First-principles data

Formula	Symmetry	Theory	Result
BaYb2Sb2 (barium ytterbium antimonide)	P-3m1	r2SCAN+rVV10	imaginary part of the interband dielectric function at 0.5 eV 7.8; imaginary part of the interband dielectric function at 0.75 eV 4.5; imaginary part of the interband dielectric function at 1 eV 2.9; imaginary part of the interband dielectric function at 1.25 eV 3.2; imaginary part of the interband dielectric function at 1.5 eV 2.9; imaginary part of the interband dielectric function at 2 eV 2.7
La3Ni2Si2N3	I4/mmm	r2SCAN meta-GGA	imaginary part of the interband dielectric function at 3 eV 7.5; imaginary part of the interband dielectric function at 5 eV 5.8
Ca-Au-Ga compound Ca6Au2Ga	Fmmm	r2SCAN meta-GGA	imaginary part of the interband dielectric function at 0.5 eV 128; imaginary part of the interband dielectric function at 0.75 eV 41; imaginary part of the interband dielectric function at 1 eV 20; imaginary part of the interband dielectric function at 1.25 eV 15; imaginary part of the interband dielectric function at 1.5 eV 15; imaginary part of the interband dielectric function at 2 eV 7.5
Zr4AlSnN2 (zirconium aluminum tin nitride)	P-6m2	r2SCAN meta-GGA	imaginary part of the interband dielectric function at 3 eV 15; imaginary part of the interband dielectric function at 5 eV 7.4
Sr-Au-Ga compound SrAuGa	Imm2	r2SCAN meta-GGA	imaginary part of the interband dielectric function at 3 eV 7.1; imaginary part of the interband dielectric function at 5 eV 5.3
MgZr2Ru5Si2 (magnesium zirconium ruthenium silicide)	P4/mbm	r2SCAN meta-GGA	imaginary part of the interband dielectric function at 3 eV 19; imaginary part of the interband dielectric function at 5 eV 10
oP10-chromium tetraboride	-	r2SCAN meta-GGA	imaginary part of the interband dielectric function at 3 eV 22; imaginary part of the interband dielectric function at 5 eV 13
Sc6PdC4	Cmcm	r2SCAN meta-GGA	imaginary part of the interband dielectric function at 3 eV 9.7; imaginary part of the interband dielectric function at 5 eV 7.6
YGe2 (yttrium germanide)	Cmmm	r2SCAN meta-GGA	imaginary part of the interband dielectric function at 0.5 eV 49; imaginary part of the interband dielectric function at 0.75 eV 25; imaginary part of the interband dielectric function at 1 eV 23; imaginary part of the interband dielectric function at 1.25 eV 25; imaginary part of the interband dielectric function at 1.5 eV 23; imaginary part of the interband dielectric function at 2 eV 15
Y2Ni4ZnP3 (yttrium nickel zinc phosphide)	P-4m2	r2SCAN meta-GGA	imaginary part of the interband dielectric function at 3 eV 9.9; imaginary part of the interband dielectric function at 5 eV 9.6
Hf3N (hafnium nitride)	P6322	r2SCAN meta-GGA	imaginary part of the interband dielectric function at 3 eV 14; imaginary part of the interband dielectric function at 5 eV 6.4
Y-Pd-Sn compound YPdSn3	Cmmm	r2SCAN meta-GGA	imaginary part of the interband dielectric function at 0.5 eV 28; imaginary part of the interband dielectric function at 0.75 eV 27; imaginary part of the interband dielectric function at 1 eV 27; imaginary part of the interband dielectric function at 1.25 eV 31; imaginary part of the interband dielectric function at 1.5 eV 32; imaginary part of the interband dielectric function at 2 eV 25
ScTi2TaC4 (scandium titanium tantalum carbide)	I4/mmm	r2SCAN meta-GGA	imaginary part of the interband dielectric function at 0.5 eV 31; imaginary part of the interband dielectric function at 0.75 eV 33; imaginary part of the interband dielectric function at 1 eV 27; imaginary part of the interband dielectric function at 1.25 eV 22; imaginary part of the interband dielectric function at 1.5 eV 18; imaginary part of the interband dielectric function at 2 eV 16
Sr-Ag-Sn compound Sr2Ag2Sn	P4/mbm	r2SCAN meta-GGA	imaginary part of the interband dielectric function at 0.5 eV 77; imaginary part of the interband dielectric function at 0.75 eV 56; imaginary part of the interband dielectric function at 1 eV 21; imaginary part of the interband dielectric function at 1.25 eV 15; imaginary part of the interband dielectric function at 1.5 eV 16; imaginary part of the interband dielectric function at 2 eV 13
Ba-Cu-Zn compound BaCu2Zn	Pmmn	r2SCAN meta-GGA	imaginary part of the interband dielectric function at 0.5 eV 56; imaginary part of the interband dielectric function at 0.75 eV 38; imaginary part of the interband dielectric function at 1 eV 29; imaginary part of the interband dielectric function at 1.25 eV 20; imaginary part of the interband dielectric function at 1.5 eV 16; imaginary part of the interband dielectric function at 2 eV 11
ScZrMnCo3	R3m	r2SCAN meta-GGA	imaginary part of the interband dielectric function at 3 eV 17; imaginary part of the interband dielectric function at 5 eV 8.7